When MnBrCl in P2₁2₁2 is calculated with r²SCAN+U+rVV10, the maximum altermagnetic splitting ΔE_max is 0.35 eV, the mean altermagnetic band splitting is 0.065 eV and the energy of the lowest non-altermagnetic order relative to the lowest altermagnetic order is 7.2 meV per magnetic atom.

We ran DFT (r2SCAN) on Ca₂SbN₃ in C2/m and found that its calculated bandgap is 1.65 eV.

We ran DFT (PBE) on Na₂Pt in I4/mcm and found that its cell volume per atom is 23.6 Å3/atom.

As measured, La2Ti2O7 (monoclinic perovskite, P21) has a band gap of 3.8 eV. When La₂Ti₂O₇ pyrochlore is calculated with DFT (r2SCAN), the calculated Eg^dir is 3.27 eV.